* CuPt4Si3Y2 (P-4m2): r²SCAN volume-normalized absorption cross section of a small nanosphere in water (400–700 nm) 21 μm²/μm³, volume-normalized absorption cross section of a small nanosphere in water (700–1350 nm) 6.9 μm²/μm³
* AuCu2Se4Sn (I-42m): r²SCAN volume-normalized absorption cross section of a small nanosphere in water (400–700 nm) 13 μm²/μm³, volume-normalized absorption cross section of a small nanosphere in water (700–1350 nm) 12 μm²/μm³
* Cu3MgZn3 (P6_3/m): r²SCAN volume-normalized absorption cross section of a small nanosphere in water (400–700 nm) 18 μm²/μm³, volume-normalized absorption cross section of a small nanosphere in water (700–1350 nm) 1.7 μm²/μm³
* Cu6Pd5Pt (C2/m): r²SCAN volume-normalized absorption cross section of a small nanosphere in water (400–700 nm) 19 μm²/μm³, volume-normalized absorption cross section of a small nanosphere in water (700–1350 nm) 4.1 μm²/μm³